Simulation summary

[DFT-PBEsol] LiZnF3 (space group Pm-3m): conduction-band effective mass = 0.50 mₑ
[DFT-r2SCAN] B2 YZn (space group Pm-3m) (remark: without LO-TO splitting): highest optical phonon frequency at Γ = 148 cm^-1
[DFT-PBEsol] tetragonal As1 B2 N1 (space group P-4m2), -1% biaxial strain in the (100) plane: B0 = 219 GPa
[DFT-PBE] CuAu-ordered Ga0.5Al0.5N: conduction-band effective mass = 0.25 mₑ